a-InGaZnO4 model prepared by cooling at 270 K/ps, Zn atom (neighbours O at 1.93, 2.00 and 2.04 Å; H at 1.69 Å; nearest metal Zn at 2.83 Å; 1.64 Å from the defect) at an O vacancy holding one H (charge +1; as H on metal; the missing O was bonded to 1 In, 1 Ga and 2 Zn; nearest metals Zn at 1.6 Å, In at 2.2 Å, Zn at 2.6 Å, Ga at 3.1 Å and In at 3.4 Å) by LAK on r2SCAN geometries (remark: such values missed their lab check; a learned potential made the glass; includes a lasting rearrangement of the glass; the sign means little, as η is near 1) => ⁶⁷Zn NQCC (C_Q) 14.0 MHz, asymmetry parameter η of the electric field gradient tensor 0.96